DFT results

tetragonal scheelite BiVO4 (space group I41/a) by DFT-PBEsol -> orientationally averaged effective hole mass (harmonic average) 1.158 m0